crystal  system  theory  remark  result
clean ruthenium (0001) surface  reaction Ru(tmm)(CO)3 → Ru(tmm)(CO)2* + CO* (Ru(tmm)(CO)3 = tricarbonyl(trimethylenemethane)ruthenium) at a full inhibitor layer of isopropanol (bound by iPrOH → C3H7O* + ½ H2; 3.8 per nm²), less one molecule per cell,, 1.57 nm² cell, gas at 10 Pa  transition-state theory on rev-vdW-DF2//r2SCAN+rVV10  not checked against measurements; an unconfirmed saddle; the inhibitors move aside, over an unknown barrier; with estimated vibrations  Arrhenius activation energy referenced to the adsorbed state at 250 °C 0.25 eV; log10(k/s⁻¹) from the adsorbed state at 250 °C 10.7; log10(k_−1/s⁻¹) for the reverse step at 250 °C 10.2; log10 of the gross forward rate per site in s⁻¹ at 250 °C, not corrected for the reverse reaction 4.2
Ge-O bond cleavage in GeH3-OH by HCl in aqueous solution  3 further explicit waters, etchant at 1 mol/L, its parts already together, associative path  PBE0-D3(BJ)/SMD//B3LYP-D4  this method missed its lab check; no saddle was found, so a constrained structure stands in for it  G(TS2) − G(separated reactants) for the Ge–O bond-breaking step at 25 °C 3.1 kJ/mol
the gas-phase dissociative electron attachment e⁻ + HfCl4(thf) → HfCl3(thf) + Cl⁻  thf: tetrahydrofuran  ωB97M-V//ωB97X-D3(BJ)  not checked against measurements  thermodynamic energy threshold E_thr at 0 K 1.59 eV
Ca/1H-WS2 monolayer with one upper-face S monovacancy (one Ca atom, no substrate)  where it lands from above  r2SCAN+rVV10  -  Bader charge of Ca 1.45 e; m_Hirshfeld(Ca) 0.22 μB; spin moment of the whole cell (N↑ − N↓) 2 μB; nearest-neighbour Ca–W distance 3.11 Å